Simulation summary

Formula	System	Functional	Remark	Result
an adatom of Co on free-standing monolayer 2H-MoTe2	-	hybrid DFT (HSE06)	the same atoms are lower as another defect; not checked against measurements	binding energy of the free neutral atom to the sheet (positive if bound) 1.05 eV
GaN (P63mc) with Ge on 2.78% of the Ga sites (1.2×10²¹ cm⁻³)	periodic array of neutral dopants, at the undoped r2SCAN lattice, no spin-orbit coupling	LAK on r2SCAN geometries	not checked against measurements	Fermi level above the conduction band edge 1.293 eV